First-principles data

Crystal; Space group; Functional; Density [g/cm³]; ΔE vs. competing phases [meV per atom]; Cohesive energy E_c [eV/atom]
NaMoO3F; P21/m; r2SCAN meta-GGA; 3.83; -5; 5.07